{"compound": "EuSrSiO4", "space_group": "P-3m1", "method": "r2SCAN+U, with Eu²⁺ and U = 5 eV", "position of the lowest empty 4f level by r2SCAN+U [eV]": 12.1, "position of the highest filled 4f level by r2SCAN+U [eV]": 1.6}
{"compound": "Zn2EuP2", "space_group": "P-3m1", "method": "r2SCAN+U, with Eu²⁺ and U = 5 eV", "position of the lowest empty 4f level by r2SCAN+U [eV]": 8.8, "position of the highest filled 4f level by r2SCAN+U [eV]": -1.3}
{"compound": "SnEu3O", "space_group": "Pm-3m", "method": "r2SCAN+U, with Eu²⁺ and U = 5 eV", "position of the lowest empty 4f level by r2SCAN+U [eV]": 8.6, "position of the highest filled 4f level by r2SCAN+U [eV]": -1.7}
{"compound": "Eu2SrCl6", "space_group": "I4/mmm", "method": "r2SCAN+U, with Eu²⁺ and U = 5 eV", "position of the lowest empty 4f level by r2SCAN+U [eV]": 12.1, "position of the highest filled 4f level by r2SCAN+U [eV]": 1.7}
{"compound": "europium(II) phosphate", "space_group": "R-3m", "method": "r2SCAN+U, with Eu²⁺ and U = 5 eV", "position of the lowest empty 4f level by r2SCAN+U [eV]": 13.0, "position of the highest filled 4f level by r2SCAN+U [eV]": 2.7}
{"compound": "EuHfO3", "space_group": "Imma", "method": "r2SCAN+U, with Eu²⁺ and U = 5 eV", "position of the lowest empty 4f level by r2SCAN+U [eV]": 12.9, "position of the highest filled 4f level by r2SCAN+U [eV]": 2.2}
{"compound": "BeEuCl4", "space_group": "I4_1/amd", "method": "r2SCAN+U, with Eu²⁺ and U = 5 eV", "position of the lowest empty 4f level by r2SCAN+U [eV]": 12.1, "position of the highest filled 4f level by r2SCAN+U [eV]": 1.6}
{"compound": "Eu2PO3N", "space_group": "P-3m1", "method": "r2SCAN+U, with Eu²⁺ and U = 5 eV", "position of the lowest empty 4f level by r2SCAN+U [eV]": 9.6, "position of the highest filled 4f level by r2SCAN+U [eV]": -0.5}